DFT results

CdS (space group Cm), selenium replacing sulfur (site 4 of 6), 1-in-24 replacement / HSE / calculated largest gap near EF: 2.106 eV / calculated energy of the lowest unoccupied state relative to the highest occupied state: 2.106 eV; vs measured: undoped CdS (wurtzite, P63mc): band gap 2.42 eV (at Γ)
orthorhombic SrCuO2, calcium replacing strontium, 1-in-8 replacement / HSE (remark: doubtful: the cells may differ in a second way, such as a distortion that only some of them made, so their differences needn't come from the stated change) / ΔE_sub: -0.11 eV
VW3Rh8 (space group C2/m) / PET-MAD-S 1.6 (machine-learned potential) / transverse elastic wave velocity in the polycrystal: 2.617 km s⁻¹ / Debye temperature from elastic constants: 359.7 K
Mg8Al15Ge (space group C2) / TPSS / density of electronic states g(E) within roughly 0.4 eV on either side of the Fermi level: 0.431 states/eV per atom
chalcopyrite CdGeP2 / DFT-LDA / calculated largest gap near EF: 0.674 eV / calculated energy of the lowest unoccupied state relative to the highest occupied state: 0.674 eV; vs measured: band gap 1.8 eV (0 K)
LaZr2Ir2 (space group I4/mmm) / r2SCAN+SOC / density of electronic states g(E) within roughly 0.2 eV on either side of the Fermi level: 0.739 states/eV per atom
Li2UBr6 (space group P-31c), sheet, 1 layer / HSE06+D3(BJ) (remark: not the ground state) / hole effective mass (harmonic mean over directions): 2.804 mₑ / maximum local spin moment: 1.952 μ_B
Ba4CuAgO8 (space group Cmmm) / GGA-PBEsol / formation energy per atom: -1.79 eV per atom
Y3Pt2Au3 (space group P31m), lutetium replacing yttrium, 1-in-9 replacement / SevenNet-0 (machine-learned potential) / ΔE_sub: -0.08 eV
La3NOS2 (space group C2/m) / r2SCAN+D3(BJ) (remark: doubtful) / hole effective mass (harmonic mean over directions): 2.822 mₑ
La5Ru3Al2 (space group I213), neutral lanthanum vacancy (16-fold site), calculated in a cell of 40 atoms / r²SCAN / maximum atomic displacement in the host lattice: 0.193 Å
InGa3P2Sb2 (space group P-4m2), boron replacing gallium (next to 4 Sb), 1-in-12 replacement / DFT-LDA (remark: doubtful: it includes the strain energy of another functional's geometry) / ΔE_sub: 1.40 eV
Hf2TiSe2Te4, neutral hafnium vacancy in a sheet, calculated in a cell of 27 atoms / GGA-PBEsol / density of electronic states g(E) within roughly 0.4 eV on either side of the Fermi level: 0.359 states/eV per atom
In6P2As3Sb (space group Pmm2) / LAK / electron effective mass: 0.05 mₑ
Ti4CoPd (space group P4/mmm), neutral Ti vacancy (14-fold site), 24-atom cell, from the pure elements / GGA-PBEsol / defect formation enthalpy ΔHf: 2.75 eV
AuCuSn2 (space group P1), germanium replacing tin (site 3 of 6), 1-in-12 replacement / r²SCAN / density of electronic states g(E) within roughly 0.4 eV on either side of the Fermi level: 0.354 states/eV per atom
NbWMo4 (space group Cmm2), (100) face, 6.3-Å-thick slab / r²SCAN / calculated band-gap energy: 0.00 eV
MgY3Sc3Se8 (space group R-3m) / HSE / density of electronic states g(E) within roughly 0.4 eV on either side of the Fermi level: 0.245 states/eV per atom
Cu2Al3 (space group P-3m1), (11-20) face, 4.1-Å-thick slab / GGA-PBEsol (remark: doubtful) / work function φ: 4.49 eV
AgTlS (space group Pnma), neutral thallium interstitial, 24-atom cell, chemical potentials of the pure elements / SevenNet-l3i5 (machine-learned potential) / defect formation enthalpy ΔHf: 0.96 eV
ilmenite-type CdSnO3 / r²SCAN / bulk modulus K: 153 GPa; vs measured: CdSnO3 (phase not stated): bulk modulus 185 GPa
BaMg3Ga2 (space group P-1), neutral barium vacancy, calculated in a cell of 36 atoms / GGA-PBEsol / density of electronic states g(E) within roughly 0.4 eV on either side of the Fermi level: 0.513 states/eV per atom
Ag2Al (space group P21/m), (010) face, 7.5-Å-thick slab / r2SCAN+SOC (remark: doubtful: it includes the strain energy of another functional's geometry) / surface energy σ: 1.04 J/m²
BaIrGe (space group P213) / GGA-PBEsol / formation energy per atom: -0.55 eV per atom